Within BEEF-vdW + harmonic transition-state theory on rescaled rev-vdW-DF2 geometries and vibrations, outdiffusion of atomic nitrogen at the nickel/silicon-terminated NiSi(111) surface (axes b < a < c, the most weakly bound atom of an adsorbed layer of 10.4 N atoms/nm² (8 per cell), with the others left on the surface, from its most stable site 2.15 to 4.3 Å deep to that up to 2.15 Å deep) (remark: not checked against measurements; a whole plane shifted sideways, so it may depend on the slab's size) is found to have a lg(k/s⁻¹) at 200 °C of 5.4, a lg(k/s⁻¹) at 300 °C of 6.7 and a lg(k/s⁻¹) at 400 °C of 7.7.
Within RPBE + harmonic transition-state theory on rescaled rev-vdW-DF2 geometries and vibrations, outward diffusion of H at the Si-terminated tetragonal WSi2(112) surface (1.2 H atoms/nm², from its most stable site 2.15 to 4.3 Å deep to that up to 2.15 Å deep, no tunneling) (remark: not checked against measurements) is found to have a lg(k/s⁻¹) at 200 °C of 12.8, a lg(k/s⁻¹) at 300 °C of 12.9 and a lg(k/s⁻¹) at 400 °C of 13.0.
Within transition-state theory on r2SCAN-D4//PBE0-D3(BJ) with Lindemann falloff, the gas-phase reaction SiCl3OCH(CH2N(CH3)2)(CH3) → CH3N(CH3)CH2C(CH3)O + SiHCl3 (remark: the same calculation in ωB97M-V missed its lab check on main-group rates) is found to have a log10(k/s⁻¹) at 300 °C and 100 Pa N2 of -9.2.
The reaction Si-N + NH3 → Si-NH2 + H-N of one molecule with one Si-N bond in amorphous hydrogenated silicon carbonitride (a-SiCN:H) containing 39 at.% hydrogen (Si36N22C28H54 model) (at one representative 1.72 Å Si–N bond, attacked Si coordinated by 3 N and 1 C, leaving N by 1 H and 2 Si at 118° and 128° to that bond) was studied in transition-state theory on r2SCAN+rVV10 (remark: not checked against measurements; the glass is a bond-switching model; other bonds change too; may be several orders of magnitude too high; the highest of 2 saddles; rough, as the saddle's unstable mode wasn't resolved; no tunnelling or back reaction), where its common logarithm of the rate constant in s⁻¹ at T = 25 °C, given a molecule neighboring the bond equals -33.1 and its log10 per-bond rate (s⁻¹, equilibrated with 1 bar of gas, 25 °C) equals -46.8.
Within rev-vdW-DF2 + harmonic transition-state theory, outward hopping of atomic O at the Ir(111) facet (O coverage 10.3 nm⁻² (6 per cell), least strongly bound atom, lowest-energy site at depth 2.15–4.3 Å → lowest-energy subsurface site at depth ≤ 2.15 Å, others stay on the surface) (remark: not checked against measurements) is found to have a lg(k/s⁻¹) at 200 °C of -7.5, a lg(k/s⁻¹) at 300 °C of -3.9 and a lg(k/s⁻¹) at 400 °C of -1.3.
outward diffusion of N at the Si-terminated tetragonal MoSi2(112) surface (1.2 N atoms/nm², from its most stable site up to 2.15 Å deep to that on the surface) was studied in rev-vdW-DF2 + harmonic transition-state theory (remark: not checked against measurements), where its lg(k/s⁻¹) at 200 °C equals 8.6, its lg(k/s⁻¹) at 300 °C equals 9.4 and its lg(k/s⁻¹) at 400 °C equals 10.0.
Within transition-state theory on PBE0-D3(BJ) with Lindemann falloff, the gas-phase reaction Al(N(CH3)2)(C2H5)2 → AlH(N(CH3)2)(C2H5) + C2H4 (remark: the same calculation in ωB97M-V missed its lab check on main-group rates) is found to have a log10(k/s⁻¹) at 300 °C and 100 Pa N2 of -1.3.
Within transition-state theory on PBE0-D3(BJ) with Lindemann falloff, the gas-phase reaction Al(CH3CH(CH2)CH3)2Cl → AlH(CH3CH(CH2)CH3)Cl + CH3C(CH2)CH3 (remark: the same calculation in ωB97M-V missed its lab check on main-group rates; the saddle lies below the separated products) is found to have a log10(k/s⁻¹) at 300 °C and 100 Pa N2 of 3.0.